Calculated properties

When B$_{2}$AsSb in #115 (+3% isotropic strain within the (100) plane) is calculated with HSE06@PBE, the calculated minimum direct band gap is 1.167 eV. When WSi in #221 is calculated with PET-OMAD-S (machine-learned potential), the ΔE$_{f}$ is 0.02 eV/atom. We ran PBEsol on Ir$_{3}$Ru in #221 and found that its density of electronic states g(E) within roughly 0.4 eV on either side of the Fermi level is 0.924 states/eV per atom, its modulus of rigidity (Hill average) is 252.5 GPa, its E$_{Hill}$ is 620.6 GPa, its highest phonon frequency at q = 0 for the cell used in the calculation is 197.6 cm-1, its mixing energy relative to Ir and Ru in the Fm$\bar{3}$m structure is -57.70 meV atom⁻¹ and its Poisson's ratio (Hill) is 0.229. When LuNi2Ga2 in I4/mmm is calculated with PBEsol, the lowest ω$_{opt}$(Γ) (< 0 if imaginary) is 92.84 cm-1. When rock-salt CaTe in #225 (under 1 GPa pressure) is calculated with r2SCAN, the hole effective mass (harmonic mean over directions) is 0.347 m_e. When InGa$_{2}$N$_{3}$ in #119 is calculated with PBEsol (remark: without LO-TO splitting), the maximum zone-center phonon frequency (no LO-TO splitting) is 644 cm-1. When GaAuLi$_{2}$ in #216 is calculated with LDA, the density of electronic states g(E) within roughly 0.2 eV on either side of the Fermi level is 0.288 states/eV per atom and the avg. Fermi velocity v$_{F}$ is 10.55 10⁵ m/s. When cubic Laves phase Ir$_{2}$Sr (+3% isotropic strain within the (001) plane) is calculated with PBEsol, the atomic volume is 19.1 A^3/atom.